DFT results

According to HSE06 ΔSCF on r²SCAN+rVV10 geometries, a surface O atom (bonded to 2 Ga, and to Si of the adsorbate; 0.1 Å above the adsorbate-free surface's top heavy atom; O-Ga 1.90 to 2.23 Å, O-adsorbate Si 1.63 Å) beside reacted SiH(NMe2)3 (split into C4H12N2Si (on Ga and O), H (on Ga) and C2H6N (on Ga)) on beta-Ga2O3 (010) (clean surface) (surface coverage 0.73 nm⁻²) (remark: its lab check passed, but had no case like this; the surface is metastable, as it has a lower form; other products may be lower) has a binding energy Eb of the oxygen 1s level with respect to the vacuum level of the surface without adsorbates (calibrated to one measured line) of 537.06 eV and a XPS chemical shift of O 1s from the substrate component of 0.77 eV.
According to harmonic transition-state theory on optB88-vdW//rev-vdW-DF2, surface decomposition of CH3CHCH2N(CH3)CH3* to CH3N(CH3)CH2CHCH2* + H* on the Al termination of Ni2Al3(10-11) (remark: the same calculation in rev-vdW-DF2 missed its lab check on barriers; the barrier may be too low, as DFT didn't follow the whole path) has a lg(k_fwd/s⁻¹) at 200 °C of -1.6, a lg(k_fwd/s⁻¹) at 300 °C of 0.9, a lg(k_fwd/s⁻¹) at 400 °C of 2.7 and a common logarithm of the rate constant of the back reaction in s⁻¹ per site, at 300 °C and unit coverages of -1.7.
According to HSE06, W on Ga's site with added H near the interface of amorphous HfO2 on amorphous InGaZnO4 (2.8 Å into the amorphous InGaZnO4 from interface 1) (remark: one site in one model; includes a wider rearrangement of the stack; an unsure charge correction; its depth differs with its charge; not checked against measurements) has a passivation reaction energy at the midgap Fermi level of amorphous InGaZnO4, chemical potential set by H2 molecules (negative if exothermic) of -1.84 eV.
At the PBEsol on HSE06 geometries level, the complex formed by scandium incorporated on the zirconium sublattice and interstitial hydrogen in monoclinic ZrO2 in P21/c, monoclinic (charge -1, spin 1/2, about C1 symmetry, nucleus: O with 1 H at 0.98 Å, 1 Sc at 2.14 Å and 2 Zr at 2.22 to 2.24 Å, 2.22 Å from the atom with the most spin) (remark: this charge is never the stable one) shows an isotropic ¹⁷O HFCC of -2.53 MHz, an axial component of the ¹⁷O hyperfine tensor, (A∥ − A_iso)/2 of -2.92 MHz, a CQ(¹⁷O) of -5.68 MHz and a spin density integrated over the atom's Voronoi cell of 0.021 electrons.
According to PBEsol on HSE06 geometries, the complex formed by carbon incorporated on the oxygen sublattice and zirconium incorporated on the hafnium sublattice in HfO2 in Pca21, orthorhombic (charge -1, spin 1/2, on the O site with 4 Hf at a mean 2.18 Å, about C1 symmetry, nucleus: Hf with 6 O at 2.08 to 2.31 Å and 1 C at 2.22 Å, 2.22 Å from the atom with the most spin) (remark: this charge is never the stable one; the electron may be partly the host's own; the isotropic part lacks core polarization) has an isotropic hyperfine coupling constant of ¹⁷⁷Hf of 62.0 MHz and a ¹⁷⁷Hf anisotropic hyperfine parameter b (A∥ = a + 2b) of 10.9 MHz.
At the LAK on r²SCAN geometries level, an O atom (bonded to 2 In and 1 Zn; 3.41 Å from the defect) at interstitial H (charge -1; as H on metal; nearest metals In at 1.8 Å, In at 2.6 Å, In at 2.9 Å, In at 3.0 Å and In at 3.1 Å) in amorphous In-Ga-Zn-O (In:Ga:Zn = 10:1:1) (remark: such values missed their lab check; a learned potential made the glass; the structure isn't a minimum in HSE06; usually not the lowest form at this charge) shows a ¹⁷O quadrupole coupling constant (C_Q) of -2.93 MHz.
According to r²SCAN, an O atom (bonded to 4 In; 3.60 Å from the defect) at an O vacancy (charge 0; the missing O was bonded to 3 In; nearest metals In at 1.5 Å, In at 1.9 Å, In at 2.7 Å, In at 2.8 Å and Zn at 2.9 Å) in amorphous In-Zn-O with In:Zn = 5:1 (remark: such values missed their lab check; a learned potential made the glass) has a ¹⁷O quadrupole coupling constant (C_Q) of 2.05 MHz and a ηQ of 0.79.
At the r²SCAN level, NbP in I41md, tetragonal (NbAs prototype, fully relaxed shear in the (001)[110] slip system) shows a frequency of the softest non-translational phonon mode in a small supercell under 21% shear strain (negative values denote imaginary modes) of 3.63 THz.
According to ωB97M-V//ωB97X-D3(BJ), the protolytic elimination of HCl from ReCl5 + CH3OH to form Re(CH3O)Cl4 in the gas phase (remark: this method missed its lab check on activation energies; strong spin-orbit coupling is left out) has a transition-state enthalpy relative to the separated reactants at 298 K for the triplet pathway of -2.8 kJ/mol.
At the ωB97M-V//ωB97X-D3(BJ) level, gaseous Re(SiH2Cl)Cl4 shows a ground-state spin degeneracy 2S+1 of 3.
At the r²SCAN on HSE06 geometries level, B on N's site in h-BN in P63/mmc (at the measured lattice, charge -1, spin 1/2, about C3v symmetry, nucleus: N with 3 B at 1.44 to 1.45 Å, 4.08 Å from the atom with the most spin, mean of 3 alike) (remark: in a test radical the isotropic part was over 25% off the all-electron value) shows an isotropic hyperfine parameter A_iso of ¹⁴N of 0.49 MHz and a nitrogen-14 anisotropic hyperfine parameter (A∥ − a)/2 of 0.25 MHz.
According to r²SCAN, an O atom (bonded to 2 In and 2 Zn; 2.79 Å from the defect) at interstitial H (charge -1; as H on metal; nearest metals Zn at 1.7 Å, Zn at 1.7 Å, Zn at 2.1 Å, In at 3.4 Å and Zn at 3.5 Å) in amorphous In-Zn-O with In:Zn = 1:1 (remark: such values missed their lab check; a learned potential made the glass; usually not the lowest form at this charge; includes a lasting rearrangement of the glass) has a ¹⁷O quadrupole coupling constant (C_Q) of 3.37 MHz and a ηQ of 0.64.